{"compound": "Cu1 Gd2 O6 Ti1", "space_group": "P2₁/c", "method": "r2SCAN+U, with HSE06's ε∞", "wavenumber of the highest vibrational mode at the Brillouin zone center with TO–LO splitting [1/cm]": 714, "highest principal index of refraction": 2.23}
{"compound": "orthorhombic Gd₂TiO₅", "method": "r2SCAN, with HSE06's ε∞", "wavenumber of the highest vibrational mode at the Brillouin zone center with TO–LO splitting [1/cm]": 881, "birefringence Δn at zero frequency": 0.62}
{"compound": "Li5US5", "space_group": "C2/m", "method": "r2SCAN, with HSE06's ε∞", "wavenumber of the highest vibrational mode at the Brillouin zone center with TO–LO splitting [1/cm]": 457, "birefringence Δn at zero frequency": 1.41}
{"compound": "Ba3 Nb1 O6", "space_group": "P1", "method": "r2SCAN, with HSE06's ε∞", "wavenumber of the highest vibrational mode at the Brillouin zone center with TO–LO splitting [1/cm]": 746}